First-principles data

Within PBE, LaIr₂ [Fd3̄m, #227] is found to have a net magnetic moment μ of 0.00 μB/atom.
Within r2SCAN+rVV10, MgTi₂N₂Cl₄ [C2/m, #12] is found to have a calculated VBM–CBM gap of 2.41 eV.
Within r2SCAN, Mg6Ni23 [Fm-3m] is found to have a largest local moment of 0.80 μ_B, a Js of 0.34 T, a magnitude of the spin polarization at the Fermi level of 63 % and an E(lowest non-FM order) − E(FM) of 10 meV per magnetic atom.
Within r2SCAN, Sr2MnTaO6 [I4/m] is found to have a heat of formation of -3.04 eV/atom.
Within r2SCAN+U, NaFeF₄ [Cmmm, #65] is found to have a net magnetic moment μ of 0.00 μB/atom.
NbBr4 [C2/m] was studied in HSE06+D3, where its calculated min. direct gap equals 1.79 eV, its theoretical density equals 4.96 g/cc and its energy relative to the most stable decomposition products equals -17 meV atom⁻¹. Measurements on NbBr4 (orthorhombic) find a density of 4.65 g/cm³.
CsHg₂F₆ [P4/mmm, #123] was studied in HSE06, where its V/N equals 19.6 A^3/atom.
Na₂Ba₂SnO₅ [P4/mmm, #123] was studied in r2SCAN, where its theoretical density equals 5.35 g/cc, its energy relative to the most stable decomposition products equals 129 meV atom⁻¹ and its cohesive energy per atom equals 4.50 eV/atom.